Simulation summary

DFT (LDA) predicts that Se substituting for Cl in ReCl2Br2 (Immm) (1 in 12) has a calculated E_LUMO − E_HOMO of 0.051 eV.

vdW-DF2 predicts that a Pb-on-In substitution (Pb_In) in Al₅InSb₆ (P3m1) (sublattice concentration 1/4) (remark: doubtful: the moment doesn't fit the electron count, so bands are partly filled on this k-mesh) has a calculated E_LUMO − E_HOMO of 0.000 eV.

GFN1-xTB (tight binding) predicts that a Zn-on-Se substitution (Zn_Se) (site 2 of 3) in Se₃Zr (P2₁/m) (sublattice concentration 1/24) has a calculated E_LUMO − E_HOMO of 0.000 eV.

HSE12s gives Sn5Ge3Si4 (P3m1) a calculated E_LUMO − E_HOMO of 0.000 eV.

HISS predicts that an O-on-F substitution (O_F) (site 2 of 2) in F₆LiV (C2/m) (dopant: O, 4.17%) has a calculated E_LUMO − E_HOMO of 4.201 eV, a total magnetic moment per cell of 1 Bohr magnetons and a maximum atom-resolved spin moment of 0.881 Bohr magnetons.

vdW-DF2 gives a Si-on-Te substitution (Si_Te) in Sb₂Se₂Te (R3m) (dopant: Si, 14.3%) a calculated E_LUMO − E_HOMO of 0.176 eV.

hybrid DFT (HSE06) predicts that a vanadium-on-Ge substitution in GeO₆Si₂ (C2/c) (sublattice concentration 1/4) has a calculated E_LUMO − E_HOMO of 3.095 eV, a total magnetic moment per cell of 1 Bohr magnetons and a maximum atom-resolved spin moment of 0.947 Bohr magnetons.

DFT-PBEsol predicts that Pb2SnS2Se (P-3m1) has a calculated E_LUMO − E_HOMO of 0.000 eV.

r²SCAN+rVV10 predicts that a neutral missing Mo atom (v_Mo) (site 1 of 4) in Mo₄SSe₂Te₅ (P3m1) (supercell size: 36 atoms) has a calculated E_LUMO − E_HOMO of 0.000 eV.

hybrid DFT (HSE06) gives Rh substituting for Ta in LaTaO4 (Cmc21) (1 in 4) a calculated E_LUMO − E_HOMO of 1.788 eV, a total magnetic moment per cell of 2 Bohr magnetons and a maximum atom-resolved spin moment of 1.134 Bohr magnetons.

hybrid DFT (HSE06) predicts that a neutral missing Ag atom (v_Ag) in Ag₂BaF₈ (I422) (supercell size: 33 atoms) has a calculated E_LUMO − E_HOMO of 0.424 eV, a total magnetic moment per cell of 1 Bohr magnetons and a maximum atom-resolved spin moment of 0.226 Bohr magnetons.

hybrid DFT (HSE06) predicts that neutral Te on the Li site (Te_Li) (6-fold site) in Li₂MnO₆Te (C2) (supercell size: 30 atoms) has a calculated E_LUMO − E_HOMO of 2.067 eV, a total magnetic moment per cell of 10 Bohr magnetons and a maximum atom-resolved spin moment of 3.419 Bohr magnetons.

r²SCAN0 predicts that a neutral missing Fe atom (v_Fe) in FeRbSe₂ (C2/c) (supercell size: 32 atoms) has a calculated E_LUMO − E_HOMO of 0.850 eV, a total magnetic moment per cell of 4 Bohr magnetons and a maximum atom-resolved spin moment of 3.837 Bohr magnetons.

PBE0 gives kesterite Cu2ZnSnSe4 (I-4) a calculated E_LUMO − E_HOMO of 1.405 eV.

r²SCAN+rVV10 predicts that Rb6In5GeAs6 (P1) (far pair) has a calculated E_LUMO − E_HOMO of 0.000 eV.

hybrid DFT (HSE06) predicts that Al₂AsGa₂Sb₃ (Cm) has a calculated E_LUMO − E_HOMO of 0.184 eV.

DFT-PBEsol predicts that a Li-on-Si substitution (Li_Si) in cubic BaSi₂ (sublattice concentration 1/32) has a calculated E_LUMO − E_HOMO of 0.000 eV.

hybrid DFT (HSE06) gives an Al-on-Pt substitution (Al_Pt) in HfPtSi (Pnma) (sublattice concentration 1/8) a calculated E_LUMO − E_HOMO of 0.000 eV.

optB86b-vdW gives PdSiTi (Pnma) a calculated E_LUMO − E_HOMO of 0.000 eV.

HISS predicts that a Se-on-O substitution (Se_O) in antiperovskite Ba₃OSn (sublattice concentration 1/8) has a calculated E_LUMO − E_HOMO of 0.000 eV.

DFT (r2SCAN) gives Te substituting for Ga (site 1 of 2) in monoclinic Ga2S3 (Cc) (1 in 24) a calculated E_LUMO − E_HOMO of 0.512 eV.

vdW-DF3-opt1 predicts that a neutral missing Si atom (v_Si) (site 3 of 7) in GeSi₁₃ (P1) (supercell size: 42 atoms) has a calculated E_LUMO − E_HOMO of 0.000 eV.

DFT (LDA) gives a neutral missing N atom (v_N) (site 6 of 8) in Ge₂N₈Si₃Sn (Pm) (supercell size: 28 atoms) a calculated E_LUMO − E_HOMO of 0.000 eV.

DFT-PBEsol gives MgHg4Se5 (F222) a calculated E_LUMO − E_HOMO of 0.000 eV.